{"compound": "α-plumbous fluoride", "space_group": "Pnma", "system": "(010) surface, 7.8 Å film", "method": "DFT-HSE06", "electron affinity [eV]": 2.00}
{"compound": "Ru3IrO8", "space_group": "P2/m", "method": "MACE-MPA-0 (machine-learned potential)", "shear modulus (Hill average) [GPa]": 77.40, "Young's modulus (Hill average) [GPa]": 209.5, "Poisson's ratio (Hill average)": 0.353, "longitudinal speed of sound in a polycrystal [km/s]": 6.586, "transverse speed of sound in a polycrystal [km/s]": 3.139, "elastic Debye temperature [K]": 472.9}